Simulation summary

PBE run on t-zirconium(IV) oxide finished: formation energy per atom = -3.42 eV per atom; vs experimental value: ZrO2 (phase not stated): formation enthalpy -1086 kJ/mol, or -3.751 eV/atom (298 K)